Calculated properties

formula  space group  case  theory  electron affinity (EA) [eV]
HgCa2Br6  C2/m  two-dimensional (2D) nanosheet, 4-layer stack  TASK  4.7